Simulation summary

DD-PBE0 gives H at an interstitial site in amorphous In-Sn-Zn oxide (In:Sn:Zn = 1:1:1 at. ratio) (150-atom sample no. 6, Fermi level at the conduction band minimum, against ½H2) (remark: a learned potential made the glass; the activation energy is too high, to judge by measurements on In-Ga-Zn oxides) an E_form,min + E_mig (long-range), charge +1 of 0.38 eV.

r²SCAN on HSE06 geometries predicts that vanadium (V, which isn't a vacancy) on Zr's site in monoclinic ZrO2 [P21/c] (charge -1, spin 1, about C1 symmetry, nucleus: O with 1 V at 2.02 Å and 2 Zr at 2.03 to 2.13 Å, 2.02 Å from the atom with the most spin) (remark: in a test radical the isotropic part was over 25% off the all-electron value) has an isotropic ¹⁷O hyperfine constant A_iso of -0.15 MHz and an anisotropic part b of the ¹⁷O hyperfine interaction (A∥ = a_iso + 2b) of -1.15 MHz.

PBEsol ΔSCF on r²SCAN+rVV10 geometries gives a C atom (bonded to 3 H and Ga; one of 3 alike) of intact adsorbed GaMe3 on α-quartz SiO2(10-10) carrying 7.6 nm⁻² of vicinal silanols (coverage 0.76 per nm²) (remark: not checked against measurements) a C 1s core-level shift relative to C bonded to 3 H and Ga in gas-phase GaMe3 of -0.66 eV.

rev-vdW-DF2 predicts that an ordered monolayer of the sulfonic acid C10H5F17O3S (R-SO3H → RSO3* + ½ H2, R = 1H,1H,2H,2H-perfluorodecyl) on bare Mo(110) surface (remark: this kind of calculation missed its lab check) has a molecular areal density of lowest energy per molecule (candidates 2.38, 2.86 and 3.58) of 3.58 molecules/nm².

optB88-vdW//rev-vdW-DF2 gives the reaction Pt(CH3)3Cp(g) + 5 chd(g) → Pt(s) + 5 C6H6(g) + CpH(g) + 3 H2(g) + 3 CH4(g) (chd: 1,3-cyclohexadiene) (remark: this method missed its lab check, putting depositions too far uphill) an electronic energy of reaction of -4.45 eV, a thermodynamic driving force as ΔG of reaction at 200 °C, each gas at 1 bar of -8.51 eV, a thermodynamic driving force as ΔG of reaction at 300 °C, each gas at 1 bar of -9.19 eV and a thermodynamic driving force as ΔG of reaction at 400 °C, each gas at 1 bar of -9.88 eV.

hybrid DFT (HSE06) predicts that Nb replacing Mg in periclase (MgO) (charge +1, spin 1, about D4h symmetry, nucleus: O with 6 Mg at 2.08 to 2.11 Å, 4.7 Å from the atom with the most spin, mean of 8 alike) has a ¹⁷O A-tensor eigenvalue of smallest magnitude of -0.26 MHz, a ¹⁷O A-tensor eigenvalue of intermediate magnitude of -0.27 MHz, a largest-magnitude principal value of the ¹⁷O hyperfine tensor of -0.72 MHz and a core spin-polarisation contribution to A_iso(¹⁷O) of 0.04 MHz.

hybrid DFT (HSE06) predicts that interstitial O near the interface of SiO2 on the polar faces of 4H-SiC (0.4 Å into the amorphous SiO2 from interface 2, the C face, (000-1), of 4H-SiC against SiO2, bonded to 1 C + 1 Si at charge +1, bonded to 3 Si at charge -2) (remark: one site in one model; one charge is only metastable; this method missed its lab check; includes rebonding) has a ΔQ between the relaxed geometries of charge states 0 and -2 of 9.4 amu^½ Å.

CCSD(T)//ωB97X-D3(BJ) gives the gas-phase dissociative electron attachment e⁻ + AsCl2(NHtBu) → AsCl2 + NHtBu⁻ (remark: not checked against measurements) a 0 K thermochemical threshold energy of 2.07 eV.